Computed values

Task: estimate the r2SCAN+rVV10 + harmonic transition-state theory on rescaled r2SCAN geometries and vibrations result for P_i migration in titanium monocarbide (space group Fm-3m) (P on the C sublattice in equilibrium, displaced C ejected, ambient 1 bar of P2, dilute-limit, compound formation neglected) (remark: not checked against measurements; the lowest interstitial has a host atom off its site, which may take a high barrier to reach; in the undisturbed crystal it would dissolve less, bind to vacancies more strongly and perhaps move faster; a lower path may have been missed; reaching this path from the most stable site may cost more).
Answer: log10 P (permeability in atoms/m/s, T = 100 °C) -71.5, log10 P (permeability in atoms/m/s, T = 400 °C) -31.7 and log10 P (permeability in atoms/m/s, T = 800 °C) -13.2

Task: estimate the PBEsol + harmonic transition-state theory on rescaled RPBE geometries and vibrations result for S migration by the interstitial mechanism in Co (space group P63/mmc) (ferromagnetic, in the fastest direction, within the (001) plane, under 1 bar of S2, as if the solution stayed dilute and no compound formed) (remark: not checked against measurements).
Answer: log10 P (permeability in atoms/m/s, T = 100 °C) -10.3, log10 P (permeability in atoms/m/s, T = 400 °C) 2.4 and log10 P (permeability in atoms/m/s, T = 800 °C) 8.4

Task: estimate the r2SCAN+rVV10 + harmonic transition-state theory on rescaled r2SCAN geometries and vibrations result for S_i migration in iridium dioxide (space group P4_2/mnm) (kick-out configuration with S in place of O at the energy minimum, transport along the fastest axis [001], H2S/H2 atmosphere with 1 bar of each gas, hypothetical dilute solution with no compound forming) (remark: not checked against measurements).
Answer: log10 P (permeability in atoms/m/s, T = 100 °C) -56.9, log10 P (permeability in atoms/m/s, T = 400 °C) -22.8 and log10 P (permeability in atoms/m/s, T = 800 °C) -6.9

Q: What does PBEsol + harmonic transition-state theory on rescaled r2SCAN geometries and vibrations give for Ar migration by the interstitial mechanism in TaC (space group Fm-3m) (at rest Ar takes a site of C and pushes that atom out, under 1 bar of Ar, as if the solution stayed dilute and no compound formed) (remark: not checked against measurements; the small cell strains the interstitial, raising its energy; the small cell strains the saddle, raising its energy; a lower path may have been missed)?
A: The log10 P (permeability in atoms/m/s, T = 100 °C) is -219.3, the log10 P (permeability in atoms/m/s, T = 400 °C) is -114.8 and the log10 P (permeability in atoms/m/s, T = 800 °C) is -66.3.

Q: What does r2SCAN+rVV10 + harmonic transition-state theory on rescaled r2SCAN geometries and vibrations give for Br migration by the interstitial mechanism in RhSi (space group Pnma) (at rest Br takes a site of Si and pushes that atom out, in the fastest direction, along [010], under 1 bar each of HBr and H2, as if the solution stayed dilute and no compound formed) (remark: not checked against measurements; the lowest interstitial has a host atom off its site, which may take a high barrier to reach; the small cell strains the interstitial, raising its energy; the small cell strains the saddle, raising its energy; a lower path may have been missed)?
A: The log10 P (permeability in atoms/m/s, T = 100 °C) is -94.6, the log10 P (permeability in atoms/m/s, T = 400 °C) is -44.8 and the log10 P (permeability in atoms/m/s, T = 800 °C) is -21.7.

Task: estimate the r2SCAN+rVV10 + harmonic transition-state theory on rescaled r2SCAN geometries and vibrations result for Br_i migration in nickel monosilicide (space group Pnma) (in its stable configuration Br displaces Si and occupies its site, along [010], where diffusion is fastest, Br2 pressure of 1 bar, dilute limit assumed, compound formation neglected) (remark: not checked against measurements; the small cell strains the interstitial, raising its energy; the small cell strains the saddle, raising its energy; one saddle of the network is mostly a move of host atoms, with an assumed prefactor; reaching this path from the most stable site may cost more).
Answer: log10 P (permeability in atoms/m/s, T = 100 °C) -82.8, log10 P (permeability in atoms/m/s, T = 400 °C) -38.3 and log10 P (permeability in atoms/m/s, T = 800 °C) -17.6

Q: What does PBEsol + harmonic transition-state theory on rescaled r2SCAN geometries and vibrations give for B_i migration in molybdenum mononitride (space group Pnma) (kick-out configuration with B in place of N at the energy minimum, transport along the fastest axis [001], B2H6/H2 atmosphere with 1 bar of each gas, hypothetical dilute solution with no compound forming) (remark: not checked against measurements; the defect's cell may have distorted, which slightly raises its energy)?
A: The log10 P (permeability in atoms/m/s, T = 100 °C) is -36.7, the log10 P (permeability in atoms/m/s, T = 400 °C) is -7.9 and the log10 P (permeability in atoms/m/s, T = 800 °C) is 5.5.

Task: estimate the r2SCAN + harmonic transition-state theory result for Br_i migration in cobalt monosilicide (space group P2_13) (Br kicks out Co and occupies its site during migration, P_Br2 = 1 bar, extrapolated from infinite dilution, ignoring compound phases) (remark: not checked against measurements; the small cell strains the interstitial, raising its energy; the small cell strains the saddle, raising its energy; one saddle of the network is mostly a move of host atoms, with an assumed prefactor; an unconverged hop may be higher).
Answer: log10 P (permeability in atoms/m/s, T = 100 °C) -147.4, log10 P (permeability in atoms/m/s, T = 400 °C) -74.2 and log10 P (permeability in atoms/m/s, T = 800 °C) -40.3

Task: estimate the RPBE + harmonic transition-state theory on rescaled r2SCAN geometries and vibrations result for S migration by the interstitial mechanism in Al3Sc (space group Pm-3m) (under 1 bar each of H2S and H2, as if the solution stayed dilute and no compound formed) (remark: not checked against measurements).
Answer: log10 P (permeability in atoms/m/s, T = 400 °C) -2.9

Task: estimate the PBEsol + harmonic transition-state theory on rescaled r2SCAN geometries and vibrations result for He_i migration in trinickel aluminide (space group Pm-3m) (p(He) = 1 bar, dilute-solution approximation, compound formation neglected) (remark: not checked against measurements; run without spin, though r2SCAN would give the crystal moments).
Answer: log10 P (permeability in atoms/m/s, T = 100 °C) -48.5, log10 P (permeability in atoms/m/s, T = 400 °C) -19.2 and log10 P (permeability in atoms/m/s, T = 800 °C) -5.6

Task: estimate the RPBE + harmonic transition-state theory on rescaled r2SCAN geometries and vibrations result for Cl migration by the interstitial mechanism in HfC (space group Fm-3m) (at rest Cl takes a site of C and pushes that atom out, under 1 bar of Cl2, as if the solution stayed dilute and no compound formed) (remark: not checked against measurements; a lower path may have been missed).
Answer: log10 P (permeability in atoms/m/s, T = 100 °C) -112.3, log10 P (permeability in atoms/m/s, T = 400 °C) -54.6 and log10 P (permeability in atoms/m/s, T = 800 °C) -27.8

Q: What does PBEsol + harmonic transition-state theory on rescaled r2SCAN geometries and vibrations give for Ar_i migration in tungsten mononitride (space group Pm-3m) (ground state Ar on a N site with the N atom pushed out, 1 bar Ar, dilute limit, no compound formation) (remark: not checked against measurements; the lowest interstitial has a host atom off its site, which may take a high barrier to reach; in the undisturbed crystal it would dissolve less, bind to vacancies much more strongly and perhaps move faster; the small cell strains the interstitial, raising its energy; one saddle of the network is mostly a move of host atoms, with an assumed prefactor; a lower path may have been missed; reaching this path from the most stable site may cost more)?
A: The log10 P (permeability in atoms/m/s, T = 100 °C) is -150.5, the log10 P (permeability in atoms/m/s, T = 400 °C) is -76.7 and the log10 P (permeability in atoms/m/s, T = 800 °C) is -42.5.

Task: estimate the RPBE + harmonic transition-state theory on rescaled r2SCAN geometries and vibrations result for N migration by the interstitial mechanism in HfB2 (space group P6/mmm) (in the fastest direction, within the (001) plane, under 1 bar each of NH3 and H2, as if the solution stayed dilute and no compound formed) (remark: not checked against measurements; a lower path may have been missed).
Answer: log10 P (permeability in atoms/m/s, T = 100 °C) -53.0, log10 P (permeability in atoms/m/s, T = 400 °C) -19.0 and log10 P (permeability in atoms/m/s, T = 800 °C) -3.1

Task: estimate the r2SCAN+rVV10 + harmonic transition-state theory on rescaled r2SCAN geometries and vibrations result for He_i migration in titanium disilicide (space group Cmcm) ([001] direction (fastest transport), He partial pressure 1 bar, extrapolated from infinite dilution, compounds not considered) (remark: not checked against measurements; the barrier within one plane is at rougher settings; reaching this path from the most stable site may cost more).
Answer: log10 P (permeability in atoms/m/s, T = 100 °C) -51.4, log10 P (permeability in atoms/m/s, T = 400 °C) -21.5 and log10 P (permeability in atoms/m/s, T = 800 °C) -7.7

Q: What does r2SCAN+rVV10 + harmonic transition-state theory on rescaled r2SCAN geometries and vibrations give for H_i migration in tantalum metal (space group P4_2/mnm) (over-barrier hopping only, fastest axis, only slightly anisotropic, in H2 at 1 bar, treated as a dilute solid solution with no compound precipitating) (remark: the same calculation in r2SCAN missed its lab check on activation energies; beyond the dilute limit, so only a formal value)?
A: The log10 P (permeability in atoms/m/s, T = 100 °C) is 20.6, the log10 P (permeability in atoms/m/s, T = 400 °C) is 19.8 and the log10 P (permeability in atoms/m/s, T = 800 °C) is 19.4.

Task: estimate the r2SCAN + harmonic transition-state theory result for Br_i migration in dinickel silicide (space group Pnma) (in its stable configuration Br displaces Si and occupies its site, along [001], where diffusion is fastest, Br2 pressure of 1 bar, dilute limit assumed, compound formation neglected) (remark: not checked against measurements; the whole cell distorts with the interstitial, so it may depend much on the cell's size; the small cell strains the interstitial, raising its energy; the small cell strains the saddle, raising its energy; the whole cell distorts at a saddle, so it may depend much on the cell's size; one saddle of the network is mostly a move of host atoms, with an assumed prefactor; an unconverged hop may be higher; a lower path may have been missed).
Answer: log10 P (permeability in atoms/m/s, T = 100 °C) -97.7, log10 P (permeability in atoms/m/s, T = 400 °C) -46.4 and log10 P (permeability in atoms/m/s, T = 800 °C) -22.6

Q: What does PBEsol + harmonic transition-state theory on rescaled r2SCAN geometries and vibrations give for S_i migration in tungsten carbide (space group P-6m2) (ground state S_C with the C atom pushed out, fast direction lying in (001), p(H2S) = p(H2) = 1 bar, infinite dilution, compound formation suppressed) (remark: not checked against measurements; the small cell strains the saddle, raising its energy; a lower path may have been missed)?
A: The log10 P (permeability in atoms/m/s, T = 100 °C) is -112.2, the log10 P (permeability in atoms/m/s, T = 400 °C) is -53.4 and the log10 P (permeability in atoms/m/s, T = 800 °C) is -26.0.

Q: What does PBEsol + harmonic transition-state theory on rescaled r2SCAN geometries and vibrations give for F_i migration in tungsten disilicide (space group I4/mmm) (in the (001) plane, along the fastest direction, HF and H2 at 1 bar each, hypothetical dilute solid solution with no compound phases) (remark: not checked against measurements)?
A: The log10 P (permeability in atoms/m/s, T = 100 °C) is -62.5, the log10 P (permeability in atoms/m/s, T = 400 °C) is -26.8 and the log10 P (permeability in atoms/m/s, T = 800 °C) is -10.1.

Q: What does PBEsol + harmonic transition-state theory on rescaled r2SCAN geometries and vibrations give for Cl_i migration in niobium mononitride (space group P-6m2) (in its stable configuration Cl displaces N and occupies its site, along [001], where diffusion is fastest, Cl2 pressure of 1 bar, dilute limit assumed, compound formation neglected) (remark: not checked against measurements; the small cell strains the interstitial, raising its energy; the small cell strains the saddle, raising its energy; a lower path may have been missed; reaching this path from the most stable site may cost more)?
A: The log10 P (permeability in atoms/m/s, T = 100 °C) is -132.7, the log10 P (permeability in atoms/m/s, T = 400 °C) is -65.7 and the log10 P (permeability in atoms/m/s, T = 800 °C) is -34.6.

Task: estimate the PBEsol + harmonic transition-state theory on rescaled r2SCAN geometries and vibrations result for O_i migration in cobalt disilicide (space group Fm-3m) (in 1 bar H2O + 1 bar H2, dilute limit assumed, compound phases excluded) (remark: not checked against measurements; one saddle of the network is mostly a move of host atoms, with an assumed prefactor; one hop wasn't confirmed by a DFT saddle, so a barrier may be higher).
Answer: log10 P (permeability in atoms/m/s, T = 100 °C) -12.2, log10 P (permeability in atoms/m/s, T = 400 °C) 2.5 and log10 P (permeability in atoms/m/s, T = 800 °C) 9.5

Q: What does r2SCAN+rVV10 + harmonic transition-state theory on rescaled r2SCAN geometries and vibrations give for N_i migration in tungsten semicarbide (space group P-31m) (resting configuration: N substituting for C, displaced C atom pushed off its site, maximum-diffusivity direction within the (001) plane, P_N2 = 1 bar, dilute solution assumed, no compound formed) (remark: not checked against measurements; the lowest interstitial has a host atom off its site, which may take a high barrier to reach; in the undisturbed crystal it would dissolve less, bind to vacancies more strongly and perhaps move faster; one saddle of the network is mostly a move of host atoms, with an assumed prefactor; reaching this path from the most stable site may cost more)?
A: The log10 P (permeability in atoms/m/s, T = 100 °C) is -7.3, the log10 P (permeability in atoms/m/s, T = 400 °C) is 3.6 and the log10 P (permeability in atoms/m/s, T = 800 °C) is 8.7.

Q: What does r2SCAN + harmonic transition-state theory give for I migration by the interstitial mechanism in Pd (space group Fm-3m) (under 1 bar of I2, as if the solution stayed dilute and no compound formed) (remark: not checked against measurements; run without spin, though r2SCAN would give the crystal moments; the small cell strains the interstitial, raising its energy; the small cell strains the saddle, raising its energy; one saddle of the network is mostly a move of host atoms, with an assumed prefactor)?
A: The log10 P (permeability in atoms/m/s, T = 100 °C) is -45.5, the log10 P (permeability in atoms/m/s, T = 400 °C) is -17.0 and the log10 P (permeability in atoms/m/s, T = 800 °C) is -3.7.

Q: What does PBEsol + harmonic transition-state theory on rescaled r2SCAN geometries and vibrations give for P_i migration in trimolybdenum silicide (space group Pm-3n) (in 1 bar PH3 + 1 bar H2, dilute limit assumed, compound phases excluded) (remark: not checked against measurements)?
A: The log10 P (permeability in atoms/m/s, T = 100 °C) is -47.5, the log10 P (permeability in atoms/m/s, T = 400 °C) is -16.2 and the log10 P (permeability in atoms/m/s, T = 800 °C) is -1.5.

Task: estimate the RPBE + harmonic transition-state theory on rescaled r2SCAN geometries and vibrations result for Cl_i migration in titanium diboride (space group P6/mmm) (in the (001) plane, along the fastest direction, HCl and H2 at 1 bar each, hypothetical dilute solid solution with no compound phases) (remark: not checked against measurements; one hop wasn't confirmed by a DFT saddle, so a barrier may be higher).
Answer: log10 P (permeability in atoms/m/s, T = 100 °C) -170.4, log10 P (permeability in atoms/m/s, T = 400 °C) -86.9 and log10 P (permeability in atoms/m/s, T = 800 °C) -48.1